DFT results

optB86b-vdW on r2SCAN geometries gives Mn impurity in rhodium silicide (space group Pnma) (Δμi ≤ 0 and vacancy E_f ≥ 0 as the only bounds on the rich limits, no limits from other compounds) (remark: the same calculation in r2SCAN missed its lab check; this route is in doubt) an equilibrium activation energy Q for diffusion via Rh vacancies in the Rh-rich limit, measured from its lowest-energy site of 5.64 eV and an equilibrium Ea for Rh-vacancy-assisted diffusion from the ground-state site, Si-rich of 3.71 eV.
RPBE on r2SCAN geometries gives Mg impurity in rhodium aluminide (space group Pm3̄m) (Δμi ≤ 0 and vacancy E_f ≥ 0 as the only bounds on the rich limits, no limits from other compounds) (remark: the same calculation in r2SCAN missed its lab check; this route is in doubt) an equilibrium activation energy Q for diffusion via Rh vacancies in the Rh-rich limit, measured from its lowest-energy site of 8.59 eV and an equilibrium Ea for Rh-vacancy-assisted diffusion from the ground-state site, Al-rich of 3.83 eV.